Computed values

At the r2SCAN level, Sr2HCl2F (P-4m2) shows an effective mass of electrons in the (001) plane of 0.48 m_e and an electron effective mass m_e* along the c direction of 0.79 m_e.
At the r²SCAN+U level, CaNi₂(P₂O₇)₂ (#1) shows an effective mass of electrons at an angle of 5° to [1−11] of 12 m_e.